Calculated properties

r2SCAN+rVV10 run on free-standing (011) slab of antipolar orthorhombic (Pbca) Hf0.5Zr0.5O2 with 5 cation layers, indexed on a 10.0 × 5.2 × 5.1 Å cell, Hf and Zr in alternate planes, bare (remark: not checked against measurements; it may have no barrier to the lower form; only metastable) finished: effective coordination number in cation layer 1 (counted from the face with the higher vacuum level) = 4.6, effective coordination number in cation layer 2 (counted from the face with the higher vacuum level) = 6.4, effective coordination number in cation layer 3 (counted from the face with the higher vacuum level) = 7.1, effective coordination number in cation layer 4 (counted from the face with the higher vacuum level) = 6.4, effective coordination number in cation layer 5 (counted from the face with the higher vacuum level) = 4.7
r2SCAN+rVV10 run on slab model of the tetragonal HfO2 (001) surface (P42/nmc, free-standing, 6 cation layers), indexed on a 3.6 × 3.6 × 5.2 Å cell, 2×1 cell, bare (remark: not checked against measurements; it may have no barrier to the lower form; only metastable) finished: effective coordination number in cation layer 1 (counted from the surface, mean of both faces) = 4.7, effective coordination number in cation layer 2 (counted from the surface, mean of both faces) = 5.8, effective coordination number in cation layer 3 (counted from the surface, mean of both faces) = 6.2
r2SCAN+rVV10 run on vacuum-separated ZrO2 (001) slab containing 6 cation layers and constructed from the monoclinic structure (space group P21/c), with 1 HF taken up on each face per 27 Å² cell (remark: not checked against measurements) finished: effective coordination number in cation layer 1 (counted from the surface, mean of both faces) = 6.1, effective coordination number in cation layer 2 (counted from the surface, mean of both faces) = 6.6, effective coordination number in cation layer 3 (counted from the surface, mean of both faces) = 6.7